DFT results

1. SbSe3 [C2]: r2SCAN+rVV10 V/N 26.2 Å³/atom
2. Cu<sub>2</sub>Be<sub>2</sub>O<sub>5</sub> [P1]: DFT-r2SCAN V/N 9.7 Å³/atom
3. Zr<sub>2</sub>Ir<sub>3</sub>Pt<sub>3</sub> [Pmmm]: DFT-PBEsol V/N 15.5 Å³/atom
4. Pb<sub>3</sub>O<sub>2</sub> [Cmme]: r2SCAN+rVV10 V/N 22.0 Å³/atom
5. AuInMoS<sub>4</sub> [P2]: r2SCAN+rVV10 V/N 22.8 Å³/atom
6. SrLa<sub>2</sub>CuO<sub>5</sub> [P4/mmm]: DFT-r2SCAN V/N 14.9 Å³/atom
7. SiS<sub>3</sub> [P-1]: r2SCAN+rVV10 V/N 24.9 Å³/atom
8. PdScAlTe<sub>5</sub> [C2/m]: r2SCAN+rVV10 V/N 28.9 Å³/atom
9. TiSbCO<sub>5</sub> [C2/m]: r2SCAN+U+rVV10 V/N 14.3 Å³/atom
10. Cu<sub>2</sub>Be [Fm-3m]: DFT-r2SCAN V/N 10.4 Å³/atom
11. FeBeSi<sub>2</sub> [Fm-3m]: DFT-r2SCAN V/N 10.2 Å³/atom
12. rock-salt MgSe [Fm-3m], no spin: DFT-r2SCAN V/N 20.5 Å³/atom